Computed values

Ag2AsF8 in C2/m, #12, constrained to the Ag2SbF8 lattice
functional: rev-vdW-DF2
DOS within ~0.4 eV of EF: 0.276 states/eV per atom

AlTeS in P2_1/c, #14, +3% shear, axes [010] and [001]
functional: BEEF-vdW
remark: doubtful
DOS within ~0.4 eV of EF: 0.211 states/eV per atom

Ti3Ru2Ir in P4/mmm, #123
functional: LDA
DOS within ~0.4 eV of EF: 0.807 states/eV per atom

Zr2FeSi3 in P63/mmc
functional: HISS
DOS within ~0.4 eV of EF: 0.460 states/eV per atom

Pd6HfGe4 in P-6m2, #187
functional: PBEsol
DOS within ~0.4 eV of EF: 0.364 states/eV per atom
G_Hill: 40.45 GPa
VRH Young's modulus: 112.5 GPa
single-crystal elastic constant C11: 222.6 GPa
single-crystal elastic constant C12: 129.0 GPa
single-crystal elastic constant C13: 164.3 GPa

NiV2S4 in C2/m
functional: LDA
DOS within ~0.4 eV of EF: 0.676 states/eV per atom

Re3MoS4Te4 in R3m, #160
functional: MS0
DOS within ~0.4 eV of EF: 0.301 states/eV per atom

Sc5Hf3O8 in R-3m, #166
functional: PBEsol
DOS within ~0.4 eV of EF: 0.406 states/eV per atom